Computed values

Crystal & Symmetry & Functional & ρ [g/cm^3] & Energy relative to competing phases [meV per atom] & E_coh [eV atom⁻¹] \\
\hline
MgCdZn₂S₄ & I4̄ & r2SCAN meta-GGA & 3.79 & 17 & 3.29 \\
AsS₂ & P2₁ & r²SCAN+rVV10 & 3.39 & 18 & 3.20 \\